Simulation summary

Compound	Space group	Case	Theory	Remark	Result	observed
Al2O3: α-Al2O3 with 1 C and 1 N added, and 1 Al and 2 O removed, structure 7f5f28	-	-	our DFT code (PBEsol)	-	total energy change from the initial state -1.14 eV	-
hexagonal Os4B5	P63/mmc, #194	H_i defect	r²SCAN	-	single-atom hydrogen binding energy in the host -1.49 eV; volume change on inserting one H atom 3.3 Å3; net cell magnetic moment change ΔM for one added H atom 0.00 μB	-
GaN: GaN with 1 Mg, 2 O and 1 H added, and 1 N removed, in charge state −2, structure df9ec6	-	-	our DFT code (PBEsol)	-	total energy change from the initial state -1.14 eV	-
cubic USi3	Pm-3m, #221	-	r²SCAN	-	ρ_calc 8.32 g/cm^3; electronic density of states at the Fermi level N(EF) 0.71 per eV per atom	density 8.3 g/cm³
Cu–0.15% Y with a grain size of 60 nm and Σ5(100) twist grain boundaries	-	-	PBE activation and segregation energies in a Korhonen-type stress, solute and void model	-	log₁₀ of the time to failure in hours 2.07	-
tetragonal Ra5Sc4O11	I4/mmm, #139	-	r²SCAN	-	net magnetization 0.00 μB per atom	-
10-micrometer layer of the 2H polytype of BP with 1 × 10¹⁶ dopant atoms/cm³	-	-	GGA-PBEsol	-	energy relative to the phase-separated binaries 7.2 meV atom⁻¹	-
trigonal Li4TeI2	P-3m1, #164	-	r2SCAN+rVV10	-	computed band gap 3.64 eV	-
Ga-doped (10^19.33 cm⁻³) SiGe with x_Ge = 39% and a growth temperature of 650 °C	-	-	HSE (25% exact exchange in Si, 33% in Ge) defect energies with mass action	-	log₁₀ of the hole density in cm⁻³ 19.33; dopant supersaturation -0.112 eV	-
trigonal CsAu5Sn4(0001) surface	P-3m1, #164	-	GGA-PBE	perhaps lowered by a distortion	surface energy γ 0.27 J m⁻²	-
orthorhombic LiCrVO4	Imma, #74	-	r2SCAN+U	-	formation energy -2.44 eV per atom	-
N2/NaF(001) (ε = −1%)	-	-	PySCF (PBE0-D3 in an embedded cluster)	-	BE 0.0763 eV	-
orthorhombic NdNiAl2(0 1 0) surface	Cmcm, #63	-	RPBE	-	DFT-RPBE adsorption energy Ead of molecularly adsorbed N2 -0.62 eV	-
+1.2% strained Cl-Si-CH2-Si-F dimer structure	-	-	GGA-PBE	-	strain and crowding energy E_strain+crowding 0.48 eV per dimer; ionization potential (IP) 5.26 eV	-
monoclinic SrSn3S4	Cm, #8	-	HSE06	-	computed band gap 1.60 eV	-
orthorhombic LaHfTa5Mo3	Cmcm, #63	-	r²SCAN	-	ρ_calc 12.96 g/cm^3; signed distance to the hull of all other phases (positive above) 53 meV atom⁻¹; cohesive energy 6.78 eV per atom; electronic density of states at the Fermi level N(EF) 0.90 per eV per atom	-
Ac	Fm-3m	(100) surface	r²SCAN	-	work function 2.58 eV	-
CsCl-type LaTl	Pm-3m	(210) surface	GGA-PBE	-	surface energy γ 0.80 J m⁻²	-
rhombohedral K2CuIrCl6	R-3, #148	-	rev-vdW-DF2	-	computed band gap 0.76 eV	-
trigonal Cd2Br3	P-3m1, #164	-	r²SCAN	-	r2SCAN-calculated ε_inf 4.14	-
trigonal Pb5Bi3Te10	P-3m1, #164	-	r²SCAN	-	ρ_calc 7.62 g/cm^3; signed distance to the hull of all other phases (positive above) 35 meV atom⁻¹; cohesive energy 2.78 eV per atom; electronic density of states at the Fermi level N(EF) 0.25 per eV per atom	-
tetragonal TbCuAs2(1 0 2) surface	P4/nmm, #129	-	RPBE	-	H adsorption energy (RPBE) -0.12 eV; CH3 adsorption energy (RPBE) 0.66 eV; RPBE adsorption energy of H relative to that of CH3 -0.78 eV	-
KPbZrF7	Cmcm	-	r²SCAN	-	ρ_calc 4.33 g/cm^3; signed distance to the hull of all other phases (positive above) 49 meV atom⁻¹; cohesive energy 4.96 eV per atom	-
orthorhombic ThRu	Cmcm, #63	-	r2SCAN+rVV10	-	net magnetization 0.00 μB per atom	-
tetragonal Ta2NbBi	P4/nmm, #129	-	r2SCAN+rVV10	-	net magnetization 0.00 μB per atom	-
TON-framework SiO2 containing 9 –CF2– bridges	-	-	PBE perturbation theory	-	n 1.552	-
cubic Nb3Sb4Te3	Im-3m, #229	-	r²SCAN	-	net magnetization 0.00 μB per atom	-
cubic Th3Ir(2 1 1) surface	Pm-3m, #221	-	GGA-PBE	-	work function 2.97 eV	-
NaNO2	Imm2	-	r2SCAN+rVV10	-	net magnetization 0.00 μB per atom	-
Hf3N4	C2/m	-	r²SCAN	-	formation energy -1.88 eV per atom	-
silicon containing 10^16.8 Ga atoms/cm³ and 10^16 P atoms/cm³, heat-treated at 600 °C following growth in a 10^−4 bar hydrogen ambient at 1100 °C	-	-	VASP (PBEsol with hybrid band edges)	-	log₁₀ of the hole density in cm⁻³ 16.71; acceptor binding energy 0.0431 eV; dopant supersaturation -1.07 eV	-
tetragonal AcBeSi	I41md, #109	-	r²SCAN	-	atomic volume 22.4 Å3/atom	-